DFT results

[r2SCAN+D4] α-HfNBr: hole mass in the lightest direction = 0.36 mₑ, holes' distance to the next band at their edge = 0.65 eV, mean hole mass within the layers = 0.43 mₑ